* α-cristobalite SiO2(101) with 4.9 single silanols per nm², C atom (in a molecule with no bond to the surface; bonded to 3 H and C; one of 2 alike) of intact adsorbed acetone, coverage 0.61 per nm²: PBEsol ΔSCF on r2SCAN+rVV10 geometries (remark: its lab check passed, but had no case like this) C 1s core-level binding energy (CLBE, from the surface's pre-adsorption vacuum level, aligned to one measured peak) 291.13 eV